Crystal; Functional; Interface energy [J/m²]
Au5Sn/SiGe(110) interface; DFT-r2SCAN; 0.40
V2C on InGaAs2(001); DFT-r2SCAN; 1.18
NbC on Si(111); DFT-r2SCAN; 0.89
V3B2/InGaP2(110) interface; DFT-r2SCAN; 1.11
CuAl2/CdS(10-10) interface; DFT-r2SCAN; 0.29
PdPb2/c-BN(001) interface; DFT-r2SCAN; 4.92
YPd3/3C-SiC(001) interface; DFT-r2SCAN; 0.98
ZrN/c-BN(001) interface; DFT-r2SCAN; 3.25
TiNi/c-BN(001) interface; DFT-r2SCAN; 2.73
YH2 on 6H-SiC(000-1); DFT-r2SCAN; 1.45
Cr3Ge/GaSb(110) interface; DFT-r2SCAN; 1.58
Ca5Sb3/ZnO(0001) interface; DFT-r2SCAN; -1.84
Ti4P3/AlN(0001) interface; DFT-r2SCAN; 2.27
NbC/GaSb(110) interface; DFT-r2SCAN; 1.19
Zr2Ga/4H-SiC(0001) interface; DFT-r2SCAN; 0.97
ZrC on 3C-SiC(001); DFT-r2SCAN; 2.76
RhTe2/Ge(110) interface; DFT-r2SCAN; 0.44
Nb5Si3/Si(111) interface, with segregated Ir; DFT-r2SCAN; 0.89
YNi on 6H-SiC(0001); DFT-r2SCAN; 1.14
RhO2/Si(111) interface; DFT-r2SCAN; -6.82
TiPt3 on CdSe(10-10); DFT-r2SCAN; 1.01
ScCo/Ge(110) interface; DFT-r2SCAN; -0.43
VNi3/ZnO(10-10) interface; DFT-r2SCAN; 1.56
Yb3Si5/SiGe(001) interface; DFT-r2SCAN; 0.57